Computed values

Formula  Space group  Case  Theory  Remark  Maximum zone-center phonon frequency (no LO-TO splitting) [cm⁻¹]
Cd1 Cu4 Mg3 O8  Pm, No. 6  -  MACE-MPA-0 (machine-learned potential)  without LO-TO splitting  516
Ga2TeSe  P-6m2  -2.4% biaxial strain in the (0001) plane  PBE+D3(BJ)  without LO-TO splitting  299
Ca1 Pb1 S6 Zr2  Pmm2, No. 25  -  PET-MAD-S 1.6 (machine-learned potential)  without LO-TO splitting  412
CdZnSn2O6  R3  -  PBEsol  without LO-TO splitting  601
TlSe-type TlInS2  I4/mcm, No. 140  -  optB88-vdW  without LO-TO splitting  318
Cd1 F3 Rb1  Pm-3m, No. 221  -  LDA  without LO-TO splitting  457
Ga1 In1 P1 Sb1  Pmm2, No. 25  (001) biaxial strain, ε = -1%  LDA  without LO-TO splitting  315
Sb1 Sc1 Se2 Te1  R3m, No. 160  -  SevenNet-0+D3(BJ) (machine-learned potential)  doubtful: it relaxed to a cell whose proportions differ from the given one's by over 8%; without LO-TO splitting  240